Computed values

RPBE on rescaled r2SCAN geometries run on Ti2AlC (space group P63/mmc), B bound to the C vacancy (remark: not checked against measurements) finished: log10 of the vacancy concentration per host atom required to trap 50% of the B at 100 °C = -25.8, log10 of the vacancy concentration per host atom required to trap 50% of the B at 400 °C = -14.2, log10 of the vacancy concentration per host atom required to trap 50% of the B at 800 °C = -8.8
PBEsol on rescaled r2SCAN geometries run on Al3Sc (space group Pm-3m), B bound to the Sc vacancy (remark: not checked against measurements; a site further from the vacancy may bind it more) finished: log10 of the vacancy concentration per host atom required to trap 50% of the B at 100 °C = -1.7, log10 of the vacancy concentration per host atom required to trap 50% of the B at 400 °C = -1.5, log10 of the vacancy concentration per host atom required to trap 50% of the B at 800 °C = -1.4
r²SCAN run on TaC (space group Fm-3m), B bound to the C vacancy (remark: not checked against measurements) finished: log10 of the vacancy concentration per host atom required to trap 50% of the B at 100 °C = -61.1, log10 of the vacancy concentration per host atom required to trap 50% of the B at 400 °C = -33.6, log10 of the vacancy concentration per host atom required to trap 50% of the B at 800 °C = -20.9
RPBE on rescaled r2SCAN geometries run on Ir (space group Fm-3m), bound vacancy–boron pair (remark: not checked against measurements) finished: log10 of the vacancy concentration per host atom required to trap 50% of the B at 100 °C = -13.9, log10 of the vacancy concentration per host atom required to trap 50% of the B at 400 °C = -8.2, log10 of the vacancy concentration per host atom required to trap 50% of the B at 800 °C = -5.6
RPBE on rescaled r2SCAN geometries run on Ni3Al (space group Pm-3m), B bound to the Al vacancy (remark: not checked against measurements; run without spin, though r2SCAN would give the crystal moments) finished: log10 of the vacancy concentration per host atom required to trap 50% of the B at 100 °C = -6.2, log10 of the vacancy concentration per host atom required to trap 50% of the B at 400 °C = -4.5, log10 of the vacancy concentration per host atom required to trap 50% of the B at 800 °C = -3.8
RPBE on rescaled r2SCAN geometries run on OsAl (space group Pm-3m), B bound to the Al vacancy (remark: not checked against measurements; the lone vacancy reconstructs, with one Os atom moved from its own site to a site of Al) finished: log10 of the vacancy concentration per host atom required to trap 50% of the B at 100 °C = -25.9, log10 of the vacancy concentration per host atom required to trap 50% of the B at 400 °C = -14.5, log10 of the vacancy concentration per host atom required to trap 50% of the B at 800 °C = -9.2
RPBE on rescaled r2SCAN geometries run on RuSi (space group Pm-3m), B bound to the Ru vacancy (remark: not checked against measurements) finished: log10 of the vacancy concentration per host atom required to trap 50% of the B at 100 °C = -10.0, log10 of the vacancy concentration per host atom required to trap 50% of the B at 400 °C = -6.1, log10 of the vacancy concentration per host atom required to trap 50% of the B at 800 °C = -4.3
r²SCAN run on TiN (space group Fm-3m), B trapped at a vacancy of Ti (remark: not checked against measurements) finished: log10 of the vacancy concentration per host atom required to trap 50% of the B at 100 °C = -53.4, log10 of the vacancy concentration per host atom required to trap 50% of the B at 400 °C = -29.7, log10 of the vacancy concentration per host atom required to trap 50% of the B at 800 °C = -18.7